{"compound": "WMoZn12", "space_group": "R-3m", "system": "-1.5% biaxial strain in the (0001) plane", "method": "GGA-PBE", "strain normal to the (0001) plane [%]": 0.788}
{"compound": "monoclinic MoS₈Ti₂Zr", "space_group": "C2/m", "method": "GGA-PBEsol", "density of states within about 0.4 eV of the Fermi level [states/eV per atom]": 0.403}
{"compound": "beta-Sn3N4", "space_group": "P63/m", "system": "started as P63/m", "method": "GGA-PBEsol", "remark": "doubtful", "formation energy [eV/atom]": 0.22}
{"compound": "Ga₄SSeTe₂", "system": "ultrathin sheet", "method": "GGA-PBE", "calculated smallest direct gap [eV]": 1.561}